First-principles data

Task: estimate the rSCAN result for RbPbAs [P6_3mc].
Answer: electron band mass 0.33 mₑ

Task: estimate the vdW-DF-cx result for ordered CdSe0.75Te0.25 [Cm] (+2.4% equibiaxial strain in (100), other strain components zero).
Answer: electron band mass 0.05 mₑ

Task: estimate the HSE06 result for rubidium lead trichloride [R-3].
Answer: electron band mass 0.80 mₑ

Q: What does rev-vdW-DF2 give for SnPSe [Pnna]?
A: The electron band mass is 0.45 mₑ.

Task: estimate the r2SCAN result for LiGaSnSe4 [Ama2].
Answer: electron band mass 0.18 mₑ

Task: estimate the HSE06+D3(BJ) result for orthorhombic L-cysteine (C3H7NO2S).
Answer: electron band mass 1.99 mₑ

Q: What does LDA give for RbAu2As [Cmcm]?
A: The electron band mass is 0.19 mₑ.

Q: What does r2SCAN+D3(BJ)-ATM give for C6Cl6 [P21/c]?
A: The electron band mass is 0.81 mₑ.

Q: What does BLYP give for Sr3TaN3 [Cmcm]?
A: The electron band mass is 0.78 mₑ.

Task: estimate the PBEsol result for LaLuAl2O6 [Imm2].
Answer: electron band mass 0.84 mₑ

Task: estimate the HSE06 result for Yb2O2Te [P-3m1] (at 3 GPa).
Answer: electron band mass 0.36 mₑ

Q: What does LDA give for MoH3F3 [R3m] (at 12 GPa)?
A: The electron band mass is 2.44 mₑ.

Task: estimate the PBEsol+SOC result for MgK2SiTeSe3 [Cm] (on the lattice of MgTl2SiTeSe3).
Answer: electron band mass 0.46 mₑ

Q: What does PBEsol give for BeHgSiSe4 [I-4]?
A: The electron band mass is 0.15 mₑ.

Task: estimate the r2SCAN+D3(BJ) result for InGa7Se7S [P3m1] (at 1.5 GPa) (remark: doubtful).
Answer: electron band mass 0.38 mₑ

Task: estimate the r2SCAN result for NaBrF2 [R-3m].
Answer: electron band mass 0.83 mₑ

Q: What does r2SCAN+D3(BJ) give for C6H8N2O2 [P2_1/c]?
A: The electron band mass is 2.63 mₑ.

Task: estimate the r2SCAN result for LiSc2BiO6 [R3] (-1.5% biaxial strain in the (0001) plane) (remark: doubtful).
Answer: electron band mass 0.79 mₑ

Q: What does r2SCAN+D3(BJ) give for Sc4SSe3Te2 [R3m]?
A: The electron band mass is 0.70 mₑ.

Q: What does HSE06+D3 give for silver cyanide [R3m] (+1% equibiaxial strain in (11-20), other strain components zero)?
A: The electron band mass is 0.68 mₑ.

Q: What does PBEsol give for Pb2OSe [P4/nmm]?
A: The electron band mass is 0.21 mₑ.

Q: What does PBEsol give for YBiO3 [P-3m1]?
A: The electron band mass is 0.56 mₑ.

Q: What does LMBJ give for carbon dioxide-III [Cmce] (4 GPa)?
A: The electron band mass is 1.62 mₑ.

Q: What does LDA give for C32H22O2 [P2_1/c] (remark: doubtful)?
A: The electron band mass is 1.89 mₑ.